DFT results

Within r2SCAN+rVV10, Heusler MnPd₂Sn is found to have a ρ_calc of 9.97 g/cm^3, an energy relative to competing phases of -12 meV atom⁻¹, a cohesive energy of 4.50 eV atom⁻¹ and a density of states at the Fermi level of 0.37 per eV per atom.